Crystal & Space group & Case & Theory & Mean distance from B to 3 C neighbours (for the defect's B nearest to C) [Å] & Mean distance from B to 3 Si neighbours (for the defect's B nearest to Si) [Å] \\
\hline
4H-SiC & P63mc & B on C's site next to B on Si's site, 4H polytype, charge -1, Cs symmetry & RPBE at r2SCAN's lattice & 1.699 & 1.937 \\